DFT results

| Formula | Method | E$_{CBM}$ − E$_{pin}$ for n-type doping [eV] | Fermi-level limit for hole doping, measured upward from the top of the valence band [eV] |
|---|---|---|---|
| cubic antiperovskite Li$_{3}$OCl | the study of doping limits (r2SCAN+rVV10, against HSE06's band edges) | 1.11 | 0.64 |